Simulation summary

With r²SCAN+rVV10, we obtain for ordered Ba0.75Ca0.25Te (space group Cmmm) an electron band mass of 0.41 m0. Calculations on the bismuth telluride Bi2Te3 (space group R3m) with HSE06 with spin–orbit coupling yield a largest principal hole effective mass of 1.1 m0, a hole density-of-states effective mass of 1.6 m0 and an effective density of states in the valence band at 300 K of 5.2e+19 per cm³. When Bi2Te3 (R-3m) is measured, the hole mass is 0.2 m_e (300 K). Calculations on the Ba-Ni-In-Sn compound BaNi2InSn (space group P4/nmm) with r2SCAN meta-GGA yield a Ni–Sn nearest-neighbor distance of 2.58 Å, a Ni–In nearest-neighbor distance of 2.69 Å and a Ba–Ni nearest-neighbor distance of 3.44 Å. With r2SCAN meta-GGA, we obtain for Ho3Rh9Sn3Si2 (space group P-62m) an intensity reflection coefficient at 450 nm of 48 %, an intensity reflection coefficient at 550 nm of 54 %, an intensity reflection coefficient at 633 nm of 54 % and an intensity reflection coefficient at 650 nm of 54 %. With r²SCAN+rVV10, we obtain for Y4Sb3Se (space group Cmmm) a ratio of absorption cross-section to particle volume for a small sphere suspended in water at wavelengths of 400 to 700 nm of 12 μm²/μm³ and a ratio of absorption cross-section to particle volume for a small sphere suspended in water at wavelengths of 700 to 1350 nm of 6.8 μm²/μm³. With r²SCAN+rVV10, we obtain for the potassium barium selenide K8BaSe6 (space group I-42m) an intensity reflection coefficient at 450 nm of 11 %, an intensity reflection coefficient at 550 nm of 9 %, an intensity reflection coefficient at 633 nm of 21 % and an intensity reflection coefficient at 650 nm of 26 %. Calculations on the lithium barium titanium selenide Li2BaTiSe4 (space group I-42m) with r²SCAN+rVV10 yield a hull distance of 34 meV per atom, a cohesive energy (E_coh) of 4.26 eV atom⁻¹ and a mass density of 4.13 g/cm³. Calculations on the 119Sn Mössbauer effect in Sc-Hf-Sn compound Sc5Hf5Sn6 (space group Amm2) with r2SCAN meta-GGA yield an average Mössbauer isomer shift (IS) referenced to CaSnO3 or SnO2 of 1.70 mm/s. With r²SCAN+rVV10, we obtain for C28H20Br2HgN8O2 (space group P-1) a number of 5d electrons per mercury atom in filled states of 10, a centroid of the occupied Hg 5d PDOS (E_VBM = 0) of -5.92 eV, a number of 2p electrons per carbon atom in filled states of 2.6, a centroid of the occupied C 2p PDOS (E_VBM = 0) of -5.27 eV, a number of 2p electrons per oxygen atom in filled states of 4.6 and a centroid of the occupied O 2p PDOS (E_VBM = 0) of -3.67 eV. With r²SCAN+U, we obtain for Ca3Ni3PdO8 (space group R-3m) a V/N of 11.7 Å³ per atom. Calculations on the Pd-Au-Sn compound Pd4AuSn (space group C2/m) with r2SCAN meta-GGA yield a ratio of absorption cross-section to particle volume for a small sphere suspended in water at wavelengths of 400 to 700 nm of 21 μm²/μm³ and a ratio of absorption cross-section to particle volume for a small sphere suspended in water at wavelengths of 700 to 1350 nm of 4.7 μm²/μm³. Calculations on Pt2ZrIn (space group Fm-3m) with r2SCAN meta-GGA yield a plasma frequency of 5.93 eV, an RMS Fermi velocity of 6.85 ×10⁵ m/s and a product of electrical resistivity ρ and carrier mean free path λ of 9.85 ×10⁻¹⁶ Ω m². Calculations on Y2GeS5 (space group P21/c) with r²SCAN shifted to the HSE06 gap yield a refractive index at 589 nm at 24° to the c axis of 2.67, a refractive index at 589 nm for light polarized at 12° to a of 2.79 and a RI at 589 nm (along b) of 2.82. Calculations on the V-Mo-Mn compound V5Mo6Mn (space group Immm) with r2SCAN meta-GGA yield a DOS(EF) of 0.55 per eV per atom. Calculations on Pd9PtGa2 (space group P4/mmm) with r2SCAN meta-GGA yield an intensity reflection coefficient at 450 nm of 59 %, an intensity reflection coefficient at 550 nm of 63 %, an intensity reflection coefficient at 633 nm of 67 % and an intensity reflection coefficient at 650 nm of 68 %. With r2SCAN meta-GGA, we obtain for the lead ruthenium fluoride PbRuF6 (space group P-1) an average spin moment per Ru atom including induced moments of 2 μB.